{"formula": "Fe_Ga + H near the interface of amorphous Al2O3 on amorphous InGaZnO4", "case": "2.3 Å from interface 1 on the amorphous InGaZnO4 side", "xc": "HSE06", "remark": "one site in one model; this method missed its lab check", "A_iso(57Fe) of the atom with the highest spin population, q = +2 [MHz]": -19.8}
{"formula": "iron in place of indium plus added hydrogen close to where amorphous Al2O3 meets the (001) surface of bixbyite-phase In2O3", "case": "3.7 Å deep in bixbyite-phase In2O3, relative to interface 1", "xc": "HSE06", "remark": "one site in one model; this method missed its lab check", "A_iso(57Fe) of the atom with the highest spin population, q = +1 [MHz]": -24.5}